Simulation summary

According to r²SCAN+rVV10, Pd3InAs3 [Pmn21] has a V/N of 18.0 Å^3/atom.

At the r2SCAN level, monoclinic Al1 Ca2 Ni6 O14 [P2₁/m] shows a theoretical bandgap energy of 0.00 eV.

According to r2SCAN, LaY2H6 [P4/mmm] has an enthalpy of formation of -0.77 eV/atom.

At the r2SCAN level, tetragonal Ga1 Ir2 Mn4 Os1 [I4/mmm] shows a V/N of 13.7 Å^3/atom.

At the r2SCAN level, monoclinic Mg1 Si1 [P2₁/m] shows a density ρ of 2.30 g cm⁻³, a signed distance to the hull of all other phases (positive above) of 120 meV atom⁻¹, a cohesive energy of 3.22 eV/atom and a DOS at EF of 0.21 per eV per atom.

According to r2SCAN, Mg3B2N4 [P-6] has a net spin moment of 0.00 Bohr magnetons per atom.

At the evGW0 level, monoclinic N1 O9 P3 [Cc] shows a theoretical bandgap energy of 6.35 eV.

At the a photovoltaic cell's simulation (drift-diffusion, with HSE06's gap and AMSET on r²SCAN's bands) level, RbCuS [Cmcm] (light: 450, lifetime: 1, gap: HSE06, bands: semilocal) shows a power conversion efficiency under 450 nm laser illumination of 64.5 %, an open-circuit voltage (VOC) at a laser wavelength of 450 nm of 2.19 V, a short-circuit responsivity under a 450 nm laser of 332 mA/W and a PV cell fill factor under monochromatic laser light at 450 nm of 89 %.

According to r²SCAN+rVV10, RuIrO5 [P21] has an enthalpy of formation of -0.89 eV/atom.

At the PBEsol against the same mixture level, hexagonal B1 Co4 La1 [P6/mmm] (compare: mixture) shows a PBEsol decomposition energy ΔE_decomp (compound minus competing-phase mixture) of 7 meV atom⁻¹.

According to PBEsol+DMFT at 600 K with a fixed double counting, paramagnetic, CoRu3Ga4 [P4/mmm] has an energy gap from paramagnetic DMFT of 0.0 eV, a ratio of the DMFT effective mass to the band mass of 1.28, a DMFT-calculated electronic heat capacity coefficient per f.u. of 21.6 mJ/(mol K²), a largest equal-time local moment ⟨m_z²⟩^(1/2) from dynamical mean-field theory (DMFT) of 1.45 μ_B and a maximum single-axis long-lived local moment of the paramagnetic phase from DMFT of 0.22 μ_B.

According to rev-vdW-DF2, orthorhombic Be1 Br1 F1 [Pbcm] has an enthalpy of formation of -2.10 eV/atom.